Relaxed structures from a DFT study of W on Te's site in free-standing monolayer 2H-MoTe2

They can include metastable forms and reference structures, such as a clean host or a free molecule. Learned potentials proposed many of the starting structures, and made any amorphous part.

A slab (Mo36Te71W, charge +1, net moment 1 μB), relaxed in HSE06:
108
Lattice="21.0747 0 0 -10.5374 18.2512 0 0 0 20" pbc="T T F"
Te 3.559 2.011 8.139
Te 17.513 2.01 8.138
Te -1.768 5.121 8.138
Te 1.764 5.119 8.139
Te -8.744 17.202 8.138
Te 8.741 17.202 8.138
Te -0.003 2.026 8.258
Te 7.04 2.028 8.254
Te 10.535 2.027 8.295
Te 14.03 2.028 8.253
Te 5.264 5.067 8.287
Te 8.783 5.07 8.265
Te 12.288 5.07 8.265
Te 15.807 5.067 8.288
Te -3.525 8.126 8.254
Te -0.003 8.115 8.295
Te 3.52 8.126 8.254
Te 7.026 8.113 8.265
Te 10.535 8.11 8.292
Te 14.044 8.113 8.266
Te 8.779 11.148 8.265
Te 12.292 11.148 8.266
Te -5.271 11.152 8.296
Te -1.76 11.158 8.268
Te 1.754 11.158 8.268
Te 5.267 11.152 8.295
Te -7.019 14.178 8.254
Te -3.511 14.191 8.268
Te -0.003 14.194 8.299
Te 3.505 14.19 8.267
Te 7.015 14.178 8.253
Te 10.535 14.198 8.288
Te -5.268 17.233 8.295
Te -1.754 17.234 8.268
Te 1.748 17.234 8.267
Te 5.262 17.233 8.295
Mo 1.874 3.11 9.936
Mo 19.194 3.113 9.934
Mo 10.536 18.108 9.934
Mo 3.43 0.046 10.005
Mo 17.641 0.045 10.003
Mo 5.246 2.992 10.03
Mo 15.825 2.99 10.03
Mo -0.001 5.99 10.004
Mo -3.461 6.09 10.03
Mo 3.458 6.09 10.029
Mo -8.75 15.251 10.03
Mo 8.745 15.252 10.03
Mo 7.042 0.02 10.056
Mo 14.027 0.021 10.055
Mo 8.76 3.054 10.064
Mo 12.311 3.054 10.064
Mo 7.039 6.092 10.056
Mo 10.535 6.066 10.066
Mo 14.031 6.091 10.057
Mo -1.787 9.131 10.056
Mo 1.782 9.131 10.056
Mo 5.269 9.101 10.064
Mo 8.765 9.132 10.066
Mo 12.305 9.132 10.066
Mo 15.802 9.102 10.065
Mo -0.003 12.144 10.069
Mo 10.535 12.147 10.057
Mo -3.5 12.175 10.069
Mo 3.495 12.175 10.068
Mo 7.043 12.176 10.064
Mo 14.027 12.176 10.065
Mo -5.281 15.18 10.056
Mo -1.778 15.219 10.069
Mo 1.772 15.219 10.068
Mo 5.275 15.179 10.055
Mo -0.003 18.232 10.068
W -0.002 2.027 11.205
Te 3.453 2.024 11.835
Te 10.535 2.031 11.837
Te 17.618 2.023 11.834
Te -1.727 5.023 11.835
Te 1.723 5.021 11.835
Te 5.246 5.057 11.796
Te 15.825 5.056 11.795
Te -0.002 8.065 11.787
Te 10.535 8.11 11.841
Te -5.275 11.15 11.839
Te 5.27 11.15 11.837
Te -0.003 14.194 11.84
Te 10.535 14.219 11.795
Te -8.807 17.286 11.834
Te -5.311 17.259 11.788
Te 5.305 17.258 11.785
Te 8.804 17.288 11.834
Te 7.003 2.033 11.851
Te 14.067 2.032 11.852
Te 8.774 5.071 11.86
Te 12.296 5.071 11.861
Te -3.511 8.091 11.852
Te 3.506 8.091 11.851
Te 7.022 8.105 11.86
Te 14.048 8.105 11.861
Te -1.759 11.143 11.862
Te 1.754 11.143 11.862
Te 8.783 11.155 11.861
Te 12.286 11.155 11.861
Te -7.042 14.207 11.852
Te -3.523 14.198 11.862
Te 3.518 14.198 11.861
Te 7.036 14.208 11.852
Te -1.766 17.241 11.862
Te 1.761 17.241 11.862

A slab (Mo36Te71W, net moment 2 μB), relaxed in HSE06:
108
Lattice="21.0747 0 0 -10.5374 18.2512 0 0 0 20" pbc="T T F"
Te 17.495 2.014 8.094
Te -1.755 5.198 8.109
Te -8.667 17.173 8.108
Te 8.735 17.186 8.094
Te 3.488 2.042 8.239
Te 1.756 5.04 8.238
Te -3.514 8.172 8.239
Te -6.973 14.163 8.239
Te -0.083 1.98 8.305
Te 7.019 2.038 8.301
Te 14.022 2.021 8.266
Te 5.259 5.064 8.337
Te 8.774 5.07 8.308
Te 12.286 5.07 8.288
Te 15.824 5.052 8.344
Te 0.016 8.126 8.326
Te 3.518 8.101 8.3
Te 7.022 8.105 8.308
Te 10.533 8.109 8.334
Te 14.049 8.114 8.276
Te 8.777 11.147 8.287
Te -5.255 11.161 8.316
Te -1.736 11.177 8.279
Te 1.77 11.159 8.298
Te 12.295 11.151 8.276
Te -3.482 14.2 8.279
Te 0.017 14.205 8.337
Te 3.511 14.195 8.295
Te 7.005 14.175 8.266
Te 10.531 14.22 8.342
Te -5.247 17.243 8.326
Te -1.744 17.246 8.299
Te 1.755 17.237 8.295
Te 10.535 2.032 8.351
Te 5.271 11.149 8.35
Te 5.29 17.25 8.373
Mo 19.086 3.188 9.875
Mo 10.55 17.977 9.875
Mo 3.443 0.034 10.031
Mo 17.735 0.1 10.02
Mo 15.835 2.911 10.046
Mo -0.005 6.005 10.031
Mo -3.422 6.164 10.023
Mo -8.666 15.246 10.022
Mo 8.683 15.3 10.046
Mo 7.057 0.025 10.093
Mo 14.003 0.045 10.089
Mo 1.733 3.028 10.064
Mo 5.233 3.005 10.086
Mo 8.748 3.06 10.108
Mo 12.337 3.065 10.098
Mo 3.463 6.071 10.086
Mo 7.038 6.091 10.106
Mo 10.538 6.055 10.1
Mo 14.017 6.103 10.072
Mo 1.794 9.14 10.092
Mo 5.268 9.087 10.107
Mo 8.757 9.141 10.1
Mo 12.325 9.144 10.083
Mo 15.814 9.1 10.072
Mo -1.79 9.16 10.067
Mo 0.011 12.146 10.095
Mo 10.538 12.129 10.072
Mo -3.473 12.19 10.081
Mo 3.489 12.19 10.105
Mo 7.067 12.194 10.097
Mo 14.032 12.186 10.071
Mo 5.285 15.147 10.089
Mo -5.255 15.162 10.067
Mo -1.769 15.23 10.095
Mo 1.795 15.232 10.103
Mo 0.008 18.22 10.106
W -0.339 1.831 11.204
Te 15.857 5.05 11.755
Te -1.745 5.052 11.827
Te -0.008 8.079 11.804
Te -5.263 11.157 11.835
Te 10.546 14.249 11.754
Te -5.3 17.246 11.804
Te -8.79 17.254 11.826
Te 5.351 17.285 11.766
Te 3.419 2.009 11.879
Te 6.995 2.031 11.895
Te 10.545 2.035 11.86
Te 14.079 2.033 11.899
Te 17.677 2.048 11.886
Te 1.693 4.997 11.879
Te 5.242 5.054 11.858
Te 8.779 5.073 11.904
Te 12.311 5.079 11.895
Te -3.503 8.12 11.873
Te 3.5 8.084 11.895
Te 7.026 8.109 11.904
Te 10.547 8.118 11.856
Te 14.062 8.11 11.877
Te 1.76 11.149 11.898
Te -1.75 11.155 11.884
Te 5.279 11.157 11.859
Te 8.798 11.165 11.894
Te 12.298 11.165 11.876
Te -7.012 14.198 11.872
Te -3.507 14.199 11.884
Te 0.009 14.2 11.861
Te 3.526 14.206 11.906
Te 7.044 14.218 11.898
Te -1.758 17.242 11.899
Te 1.772 17.244 11.906
Te 8.857 17.328 11.885

A slab (Mo36Te71W, charge +2), relaxed in rev-vdW-DF2:
108
Lattice="21.2289 0 0 -10.6145 18.3848 0 0 0 20" pbc="T T F"
Te 0 2.043 8.019
Te 3.565 2.02 8.263
Te 7.082 2.046 8.34
Te 14.146 2.046 8.339
Te 17.664 2.02 8.264
Te 10.614 2.05 8.348
Te -1.763 5.142 8.263
Te 1.763 5.143 8.264
Te 5.312 5.11 8.319
Te 8.848 5.111 8.347
Te 12.38 5.111 8.347
Te 15.917 5.109 8.32
Te -3.545 8.174 8.34
Te 0 8.211 8.305
Te 3.545 8.175 8.339
Te 7.082 8.171 8.347
Te 10.614 8.171 8.347
Te 14.147 8.171 8.347
Te -5.314 11.231 8.348
Te -1.774 11.241 8.345
Te 1.774 11.241 8.346
Te 5.314 11.231 8.348
Te 8.848 11.23 8.347
Te 12.381 11.23 8.348
Te -7.077 14.292 8.339
Te -3.536 14.292 8.345
Te 0 14.299 8.347
Te 3.536 14.292 8.345
Te 7.076 14.292 8.34
Te 10.614 14.293 8.32
Te -5.274 17.344 8.305
Te 5.273 17.344 8.305
Te -8.813 17.351 8.264
Te -1.762 17.365 8.345
Te 1.762 17.365 8.345
Te 8.812 17.351 8.264
Mo -0.001 0.15 10.032
Mo -1.64 2.99 10.031
Mo 1.64 2.99 10.031
Mo 7.064 0 10.145
Mo 14.164 0.001 10.145
Mo 5.27 3.068 10.122
Mo 15.958 3.068 10.122
Mo -0.001 6.136 10.085
Mo 3.524 6.096 10.122
Mo 17.706 6.094 10.122
Mo -1.764 9.182 10.145
Mo 1.764 9.182 10.145
Mo -5.314 15.33 10.145
Mo 5.313 15.33 10.145
Mo 8.867 15.35 10.122
Mo 12.362 15.349 10.122
Mo -7.071 18.381 10.085
Mo 7.07 18.381 10.085
Mo 10.614 0.009 10.16
Mo 8.84 3.071 10.159
Mo 12.388 3.07 10.159
Mo 7.067 6.122 10.154
Mo 10.614 6.133 10.163
Mo 14.162 6.123 10.154
Mo 5.31 9.185 10.159
Mo 8.85 9.19 10.163
Mo 12.379 9.189 10.163
Mo 15.918 9.185 10.159
Mo -3.546 12.252 10.16
Mo 0 12.254 10.158
Mo 3.546 12.252 10.16
Mo 7.084 12.257 10.159
Mo 10.614 12.268 10.154
Mo 14.144 12.258 10.159
Mo -1.771 15.322 10.158
Mo 1.771 15.321 10.158
W 0 2.044 11.616
Te 3.446 2.029 11.89
Te 7.043 2.049 11.949
Te 17.782 2.029 11.889
Te -1.711 5.035 11.89
Te 1.712 5.036 11.888
Te -3.528 8.14 11.95
Te 0 8.151 11.947
Te -8.879 17.448 11.889
Te -5.325 17.374 11.947
Te 5.324 17.373 11.947
Te 8.878 17.448 11.889
Te 10.614 2.05 11.972
Te 14.185 2.049 11.95
Te 5.288 5.096 11.953
Te 8.839 5.109 11.973
Te 12.389 5.109 11.972
Te 15.941 5.096 11.954
Te 3.528 8.14 11.95
Te 7.075 8.164 11.972
Te 10.614 8.171 11.981
Te 14.153 8.164 11.973
Te -5.314 11.231 11.972
Te -1.772 11.225 11.965
Te 1.771 11.225 11.965
Te 5.314 11.231 11.972
Te 8.85 11.239 11.973
Te 12.378 11.239 11.972
Te -7.098 14.324 11.95
Te -3.548 14.302 11.965
Te 0 14.299 11.97
Te 3.548 14.302 11.966
Te 7.098 14.324 11.95
Te 10.614 14.321 11.954
Te -1.777 17.37 11.965
Te 1.776 17.37 11.965

A slab (Mo81Te161W, charge +2), relaxed in r2SCAN+rVV10:
243
Lattice="31.8562 0 0 -15.9281 27.5883 0 0 0 20" pbc="T T F"
Te 0 2.044 7.994
Te 3.578 2.017 8.248
Te 28.279 2.017 8.248
Te -1.766 5.155 8.247
Te 1.766 5.156 8.247
Te -14.117 26.547 8.249
Te 14.117 26.547 8.249
Te 7.095 2.047 8.349
Te 24.761 2.047 8.348
Te 5.321 5.115 8.324
Te 26.535 5.115 8.324
Te -3.551 8.186 8.348
Te 0 8.228 8.307
Te 3.55 8.187 8.347
Te -12.384 23.486 8.349
Te 12.384 23.486 8.349
Te 15.928 23.487 8.325
Te -10.573 26.54 8.309
Te 10.573 26.54 8.308
Te 10.627 2.049 8.385
Te 14.161 2.049 8.404
Te 17.695 2.049 8.404
Te 21.229 2.05 8.385
Te 8.861 5.116 8.373
Te 12.395 5.115 8.4
Te 15.928 5.114 8.408
Te 19.461 5.115 8.4
Te 22.995 5.117 8.373
Te 7.092 8.181 8.372
Te 10.629 8.18 8.395
Te 14.162 8.178 8.409
Te 17.694 8.178 8.41
Te 21.228 8.18 8.396
Te 24.764 8.181 8.373
Te -5.319 11.244 8.385
Te 5.319 11.244 8.384
Te 8.858 11.242 8.399
Te 12.394 11.241 8.409
Te 15.928 11.24 8.413
Te 19.463 11.241 8.41
Te 22.998 11.242 8.4
Te -1.777 11.257 8.37
Te 1.776 11.257 8.371
Te -7.086 14.305 8.405
Te -3.545 14.31 8.399
Te 0 14.313 8.394
Te 3.545 14.31 8.399
Te 7.085 14.305 8.405
Te 10.624 14.302 8.408
Te 14.16 14.3 8.41
Te 17.696 14.3 8.41
Te 21.233 14.302 8.408
Te -8.853 17.365 8.406
Te -5.313 17.369 8.407
Te -1.771 17.372 8.409
Te 1.771 17.372 8.409
Te 5.312 17.369 8.407
Te 8.852 17.365 8.405
Te 12.391 17.361 8.4
Te 15.928 17.359 8.396
Te 19.466 17.361 8.401
Te -10.62 20.425 8.386
Te -7.079 20.429 8.4
Te -3.539 20.434 8.409
Te 0 20.436 8.412
Te 3.539 20.434 8.409
Te 7.078 20.429 8.399
Te 10.62 20.425 8.385
Te 14.159 20.421 8.373
Te 17.697 20.421 8.374
Te -8.838 23.487 8.372
Te -5.303 23.497 8.395
Te -1.768 23.501 8.409
Te 1.768 23.501 8.409
Te 5.303 23.497 8.394
Te 8.838 23.487 8.371
Te -7.061 26.564 8.371
Te -3.533 26.569 8.399
Te 0 26.57 8.407
Te 3.533 26.569 8.399
Te 7.061 26.564 8.371
Mo 0 0.145 9.986
Mo -1.646 2.994 9.984
Mo 1.646 2.994 9.983
Mo 7.064 0.002 10.14
Mo 24.792 0.002 10.139
Mo 5.269 3.066 10.102
Mo 26.587 3.066 10.102
Mo -3.52 6.096 10.102
Mo -0.001 6.14 10.055
Mo 3.52 6.096 10.102
Mo -1.764 9.183 10.138
Mo 1.764 9.182 10.138
Mo -10.628 24.535 10.14
Mo 10.628 24.535 10.139
Mo -14.179 24.557 10.103
Mo 14.179 24.557 10.103
Mo -12.381 27.584 10.057
Mo 12.381 27.584 10.057
Mo 10.611 0.009 10.181
Mo 14.156 0.006 10.199
Mo 17.7 0.006 10.199
Mo 21.245 0.008 10.181
Mo 8.836 3.071 10.164
Mo 12.382 3.071 10.193
Mo 15.928 3.071 10.202
Mo 19.474 3.071 10.193
Mo 23.02 3.071 10.164
Mo 7.065 6.123 10.153
Mo 10.613 6.133 10.186
Mo 14.157 6.134 10.203
Mo 17.699 6.134 10.203
Mo 21.243 6.133 10.186
Mo 24.791 6.123 10.153
Mo 5.308 9.182 10.164
Mo 8.849 9.19 10.186
Mo 12.388 9.196 10.203
Mo 15.928 9.197 10.209
Mo 19.468 9.196 10.203
Mo 23.008 9.19 10.187
Mo 26.548 9.182 10.164
Mo -3.543 12.251 10.181
Mo 0 12.252 10.173
Mo 3.543 12.251 10.18
Mo 7.081 12.253 10.193
Mo 10.621 12.259 10.203
Mo 14.16 12.261 10.209
Mo 17.697 12.261 10.209
Mo 21.235 12.259 10.204
Mo 24.775 12.253 10.193
Mo -5.314 15.322 10.2
Mo -1.771 15.319 10.196
Mo 1.771 15.319 10.196
Mo 5.314 15.322 10.199
Mo 8.854 15.324 10.202
Mo 12.392 15.326 10.203
Mo 15.928 15.327 10.203
Mo 19.464 15.326 10.204
Mo 23.002 15.324 10.203
Mo -7.086 18.391 10.2
Mo -3.544 18.39 10.204
Mo 0 18.389 10.205
Mo 3.544 18.389 10.204
Mo 7.086 18.391 10.2
Mo 10.627 18.395 10.193
Mo 14.163 18.396 10.187
Mo 17.693 18.396 10.187
Mo 21.229 18.395 10.194
Mo -8.86 21.46 10.182
Mo -5.317 21.46 10.197
Mo -1.772 21.459 10.205
Mo 1.772 21.459 10.205
Mo 5.317 21.46 10.196
Mo 8.86 21.46 10.181
Mo 12.4 21.465 10.165
Mo 15.928 21.473 10.154
Mo 19.456 21.466 10.165
Mo -7.088 24.528 10.174
Mo -3.546 24.528 10.196
Mo 0 24.528 10.204
Mo 3.546 24.528 10.196
Mo 7.088 24.528 10.174
W 0 2.047 11.545
Te 3.435 2.029 11.841
Te 28.421 2.029 11.84
Te -1.705 5.027 11.84
Te 1.704 5.027 11.839
Te -14.197 26.664 11.842
Te 14.197 26.664 11.841
Te 7.032 2.051 11.926
Te 24.824 2.05 11.926
Te 5.278 5.091 11.921
Te 26.578 5.091 11.921
Te -3.522 8.13 11.925
Te 0 8.144 11.915
Te 3.522 8.13 11.925
Te -12.418 23.538 11.927
Te 12.418 23.538 11.926
Te 15.928 23.537 11.922
Te -10.646 26.582 11.916
Te 10.646 26.582 11.916
Te 10.598 2.051 11.975
Te 14.152 2.05 11.993
Te 17.704 2.05 11.993
Te 21.258 2.051 11.975
Te 8.829 5.108 11.964
Te 12.379 5.112 11.99
Te 15.928 5.112 11.999
Te 19.477 5.112 11.99
Te 23.027 5.108 11.964
Te 7.068 8.158 11.964
Te 10.612 8.17 11.989
Te 14.156 8.174 12.001
Te 17.7 8.174 12.001
Te 21.244 8.17 11.99
Te 24.788 8.157 11.964
Te -5.306 11.218 11.975
Te -1.769 11.214 11.959
Te 1.769 11.213 11.958
Te 5.305 11.218 11.974
Te 8.847 11.23 11.99
Te 12.388 11.237 12.001
Te 15.928 11.239 12.006
Te 19.468 11.237 12.002
Te 23.01 11.23 11.99
Te -7.082 14.296 11.994
Te -3.541 14.29 11.987
Te 0 14.288 11.983
Te 3.541 14.29 11.986
Te 7.082 14.296 11.993
Te 10.622 14.303 11.999
Te 14.16 14.306 12.002
Te 17.696 14.306 12.002
Te 21.234 14.303 12
Te -8.858 17.373 11.994
Te -5.316 17.367 11.996
Te -1.772 17.363 11.996
Te 1.772 17.363 11.995
Te 5.316 17.366 11.996
Te 8.858 17.372 11.993
Te 12.396 17.377 11.99
Te 15.928 17.378 11.99
Te 19.46 17.377 11.991
Te -7.093 20.442 11.987
Te -3.547 20.437 11.996
Te 0 20.436 11.999
Te 3.547 20.437 11.996
Te 7.093 20.442 11.987
Te 10.636 20.45 11.975
Te -10.636 20.45 11.976
Te 14.167 20.453 11.965
Te 17.689 20.454 11.965
Te -8.871 23.515 11.96
Te -5.324 23.51 11.984
Te -1.775 23.507 11.996
Te 1.775 23.507 11.995
Te 5.324 23.51 11.984
Te 8.871 23.515 11.959
Te -7.102 26.579 11.96
Te -3.552 26.575 11.987
Te 0 26.574 11.996
Te 3.552 26.575 11.986
Te 7.102 26.579 11.959

A slab (Mo36Te71W, charge +1, net moment 1 μB), relaxed in rev-vdW-DF2:
108
Lattice="21.2289 0 0 -10.6145 18.3848 0 0 0 20" pbc="T T F"
Te 3.582 2.022 8.117
Te 17.648 2.023 8.128
Te -1.777 5.15 8.125
Te 1.775 5.154 8.117
Te -8.813 17.335 8.129
Te 8.809 17.336 8.131
Te -0.002 2.04 8.17
Te 7.092 2.044 8.231
Te 14.139 2.045 8.237
Te 5.308 5.107 8.246
Te 8.85 5.108 8.243
Te 12.38 5.108 8.247
Te -3.55 8.18 8.236
Te 3.548 8.183 8.232
Te 7.08 8.174 8.244
Te 14.149 8.173 8.248
Te -1.772 11.239 8.249
Te 1.77 11.24 8.248
Te 8.845 11.232 8.248
Te 12.383 11.231 8.249
Te -7.074 14.285 8.238
Te -3.536 14.295 8.25
Te 7.072 14.286 8.239
Te -1.765 17.361 8.248
Te 10.615 2.042 8.266
Te 15.921 5.105 8.254
Te -0.002 8.18 8.259
Te 10.615 8.171 8.264
Te -5.309 11.234 8.269
Te 5.308 11.236 8.267
Te 0 14.298 8.272
Te 3.535 14.296 8.251
Te 10.613 14.3 8.257
Te -5.301 17.356 8.26
Te 1.765 17.361 8.25
Te 5.3 17.358 8.265
Mo 1.852 3.112 9.927
Mo 19.38 3.109 9.94
Mo 10.614 18.294 9.945
Mo 3.472 0.039 10.001
Mo 17.755 0.037 10.008
Mo 5.281 3.029 10.022
Mo 15.947 3.028 10.031
Mo -3.496 6.122 10.029
Mo 0.001 6.051 9.999
Mo 3.496 6.123 10.021
Mo -8.829 15.36 10.032
Mo 8.827 15.36 10.034
Mo 7.086 0.017 10.053
Mo 14.141 0.017 10.058
Mo 8.832 3.073 10.062
Mo 12.396 3.073 10.065
Mo 7.085 6.133 10.053
Mo 10.614 6.118 10.065
Mo 14.143 6.132 10.058
Mo -1.791 9.191 10.056
Mo 1.789 9.191 10.053
Mo 5.309 9.176 10.063
Mo 8.837 9.196 10.066
Mo 12.391 9.196 10.068
Mo 15.919 9.175 10.066
Mo -0.001 12.239 10.069
Mo 10.614 12.246 10.061
Mo -3.531 12.26 10.07
Mo 3.53 12.26 10.069
Mo 7.091 12.262 10.067
Mo 14.137 12.262 10.067
Mo -5.319 15.301 10.057
Mo -1.784 15.328 10.069
Mo 1.782 15.328 10.07
Mo 5.317 15.301 10.06
Mo -0.001 18.375 10.068
W 0.009 2.051 11.251
Te 3.471 2.043 11.843
Te 1.735 5.048 11.842
Te -1.733 5.052 11.848
Te 5.286 5.094 11.822
Te 15.942 5.095 11.83
Te 0 8.125 11.818
Te 10.614 14.322 11.833
Te -5.345 17.386 11.819
Te 5.343 17.384 11.824
Te 10.612 2.047 11.866
Te 17.756 2.04 11.853
Te 7.05 2.051 11.865
Te 14.175 2.051 11.872
Te 8.839 5.108 11.878
Te 12.387 5.108 11.881
Te -3.533 8.145 11.87
Te 3.533 8.143 11.865
Te 7.074 8.163 11.879
Te 10.613 8.169 11.871
Te 14.153 8.164 11.882
Te -5.311 11.232 11.869
Te -1.77 11.223 11.882
Te 1.769 11.222 11.881
Te 5.31 11.23 11.867
Te 8.849 11.236 11.883
Te 12.379 11.237 11.883
Te -7.095 14.315 11.872
Te -3.548 14.303 11.882
Te -0.001 14.298 11.868
Te 3.546 14.302 11.883
Te 7.094 14.314 11.874
Te -8.873 17.422 11.852
Te -1.78 17.37 11.88
Te 1.776 17.369 11.883
Te 8.874 17.42 11.855

A slab (Mo81Te161W, charge +1, net moment 1 μB), relaxed in r2SCAN+rVV10:
243
Lattice="31.8562 0 0 -15.9281 27.5883 0 0 0 20" pbc="T T F"
Te 3.584 2.026 8.129
Te 28.266 2.025 8.125
Te -1.779 5.164 8.125
Te 1.776 5.157 8.131
Te -14.114 26.53 8.121
Te 14.115 26.532 8.122
Te -0.006 2.04 8.209
Te 7.097 2.047 8.245
Te 24.758 2.047 8.247
Te -3.553 8.191 8.244
Te 3.551 8.188 8.246
Te -12.38 23.481 8.241
Te 12.381 23.482 8.245
Te 10.624 2.045 8.281
Te 14.16 2.046 8.287
Te 17.696 2.045 8.287
Te 21.232 2.045 8.283
Te 5.31 5.109 8.26
Te 8.857 5.113 8.264
Te 12.392 5.111 8.283
Te 15.928 5.11 8.29
Te 19.463 5.111 8.284
Te 22.998 5.112 8.264
Te 26.545 5.109 8.262
Te 0 8.185 8.267
Te 7.086 8.179 8.264
Te 10.623 8.177 8.284
Te 14.159 8.175 8.288
Te 17.696 8.175 8.287
Te 21.232 8.176 8.284
Te 24.769 8.18 8.264
Te -5.314 11.244 8.28
Te -1.772 11.247 8.265
Te 1.772 11.247 8.265
Te 5.313 11.243 8.281
Te 8.852 11.241 8.283
Te 12.39 11.24 8.287
Te 15.928 11.239 8.29
Te 19.465 11.24 8.287
Te 23.003 11.242 8.282
Te -7.081 14.305 8.285
Te -3.542 14.307 8.284
Te 0 14.306 8.286
Te 3.542 14.306 8.285
Te 7.081 14.305 8.287
Te 10.62 14.304 8.29
Te 14.158 14.302 8.287
Te 17.697 14.302 8.286
Te 21.236 14.304 8.288
Te -8.849 17.367 8.284
Te -5.31 17.369 8.29
Te -1.77 17.371 8.289
Te 1.771 17.371 8.29
Te 5.311 17.37 8.292
Te 8.849 17.368 8.287
Te 12.388 17.365 8.283
Te 15.928 17.364 8.282
Te 19.468 17.365 8.281
Te -10.617 20.429 8.278
Te -7.078 20.433 8.282
Te -3.539 20.435 8.289
Te 0.001 20.436 8.293
Te 3.541 20.436 8.29
Te 7.08 20.433 8.285
Te 10.617 20.43 8.282
Te 14.156 20.425 8.262
Te 17.699 20.425 8.261
Te -8.843 23.495 8.263
Te -5.308 23.501 8.285
Te -1.769 23.502 8.289
Te 1.77 23.502 8.29
Te 5.31 23.501 8.288
Te 8.844 23.496 8.266
Te 15.927 23.499 8.259
Te -10.609 26.561 8.264
Te -7.071 26.565 8.264
Te -3.537 26.568 8.284
Te 0 26.568 8.292
Te 3.538 26.568 8.286
Te 7.072 26.565 8.267
Te 10.611 26.563 8.271
Mo 1.862 3.118 9.927
Mo 29.979 3.126 9.918
Mo 15.927 27.461 9.914
Mo 3.475 0.036 9.99
Mo 7.084 0.017 10.047
Mo 28.386 0.04 9.993
Mo 5.283 3.03 10.019
Mo 26.573 3.028 10.021
Mo -3.497 6.13 10.018
Mo -0.001 6.058 9.992
Mo 3.496 6.126 10.02
Mo -1.789 9.192 10.048
Mo 1.787 9.192 10.049
Mo -10.631 24.508 10.046
Mo -14.137 24.56 10.015
Mo 14.138 24.564 10.018
Mo 10.611 -0.002 10.072
Mo 14.155 0.004 10.083
Mo 17.701 0.004 10.084
Mo 21.246 -0.001 10.075
Mo 24.772 0.019 10.051
Mo 8.836 3.072 10.062
Mo 12.388 3.069 10.078
Mo 15.928 3.066 10.084
Mo 19.468 3.069 10.08
Mo 23.019 3.073 10.064
Mo 7.083 6.133 10.053
Mo 10.614 6.128 10.073
Mo 14.156 6.133 10.083
Mo 17.699 6.133 10.083
Mo 21.241 6.128 10.074
Mo 24.771 6.133 10.053
Mo 5.309 9.182 10.062
Mo 8.844 9.194 10.074
Mo 12.389 9.196 10.082
Mo 15.928 9.195 10.084
Mo 19.466 9.197 10.082
Mo 23.011 9.194 10.073
Mo 26.546 9.183 10.062
Mo 0 12.247 10.069
Mo -3.535 12.256 10.072
Mo 3.535 12.255 10.073
Mo 7.082 12.259 10.079
Mo 10.619 12.258 10.083
Mo 14.157 12.261 10.084
Mo 17.698 12.261 10.084
Mo 21.236 12.258 10.082
Mo 24.774 12.259 10.078
Mo -8.849 15.326 10.082
Mo -5.311 15.322 10.081
Mo -1.772 15.323 10.081
Mo 1.773 15.323 10.081
Mo 5.311 15.322 10.083
Mo 8.849 15.326 10.084
Mo 12.391 15.327 10.082
Mo 15.928 15.324 10.081
Mo 19.465 15.327 10.081
Mo -7.084 18.393 10.081
Mo -3.54 18.392 10.084
Mo 0 18.389 10.085
Mo 3.541 18.392 10.085
Mo 7.085 18.393 10.083
Mo 10.622 18.39 10.079
Mo 14.157 18.397 10.072
Mo 17.699 18.396 10.071
Mo 21.234 18.39 10.076
Mo -8.851 21.464 10.07
Mo -5.314 21.457 10.08
Mo -1.772 21.459 10.085
Mo 1.773 21.459 10.086
Mo 5.315 21.457 10.082
Mo 8.852 21.465 10.074
Mo 12.401 21.464 10.062
Mo 15.928 21.451 10.05
Mo 19.456 21.463 10.059
Mo -7.092 24.53 10.067
Mo -3.541 24.527 10.08
Mo 0 24.524 10.085
Mo 3.542 24.528 10.082
Mo 7.093 24.531 10.071
Mo 10.633 24.508 10.05
W -0.015 2.031 11.197
Te 3.473 2.037 11.821
Te 28.383 2.04 11.826
Te 7.051 2.051 11.845
Te 24.804 2.052 11.848
Te -1.736 5.058 11.82
Te 1.732 5.054 11.822
Te 5.284 5.094 11.806
Te 26.572 5.095 11.804
Te -3.534 8.149 11.846
Te -0.001 8.128 11.797
Te 3.532 8.146 11.846
Te -12.408 23.519 11.843
Te 12.41 23.52 11.846
Te 15.929 23.53 11.801
Te -14.186 26.621 11.817
Te -10.66 26.589 11.795
Te 10.663 26.591 11.797
Te 14.19 26.625 11.824
Te 10.605 2.047 11.862
Te 14.154 2.047 11.878
Te 17.701 2.047 11.878
Te 21.25 2.048 11.863
Te 8.837 5.109 11.862
Te 12.383 5.111 11.874
Te 15.928 5.111 11.877
Te 19.473 5.111 11.875
Te 23.018 5.11 11.863
Te 7.073 8.163 11.862
Te 10.614 8.172 11.869
Te 14.157 8.175 11.879
Te 17.699 8.175 11.879
Te 21.241 8.172 11.869
Te 24.782 8.165 11.862
Te -5.307 11.227 11.861
Te -1.768 11.221 11.862
Te 1.768 11.221 11.862
Te 5.306 11.226 11.862
Te 8.848 11.234 11.874
Te 12.388 11.238 11.879
Te 15.928 11.24 11.878
Te 19.468 11.239 11.878
Te 23.008 11.234 11.873
Te -7.081 14.301 11.876
Te -3.54 14.296 11.873
Te 0 14.292 11.868
Te 3.54 14.295 11.874
Te 7.08 14.3 11.878
Te 10.62 14.304 11.877
Te 14.159 14.305 11.878
Te 17.697 14.306 11.878
Te 21.236 14.304 11.875
Te -8.854 17.371 11.875
Te -5.313 17.368 11.875
Te -1.771 17.366 11.878
Te 1.771 17.366 11.879
Te 5.313 17.368 11.877
Te 8.854 17.371 11.878
Te 12.393 17.374 11.874
Te 15.929 17.375 11.867
Te 19.464 17.374 11.872
Te -10.628 20.444 11.859
Te -7.088 20.44 11.872
Te -3.544 20.437 11.877
Te 0 20.436 11.878
Te 3.544 20.437 11.879
Te 7.088 20.44 11.875
Te 10.629 20.444 11.862
Te 14.165 20.445 11.861
Te 17.692 20.445 11.859
Te -8.864 23.511 11.86
Te -5.321 23.507 11.867
Te -1.773 23.504 11.878
Te 1.773 23.504 11.879
Te 5.321 23.508 11.869
Te 8.866 23.512 11.864
Te -7.097 26.574 11.861
Te -3.548 26.571 11.874
Te 0 26.57 11.877
Te 3.548 26.572 11.875
Te 7.097 26.575 11.864
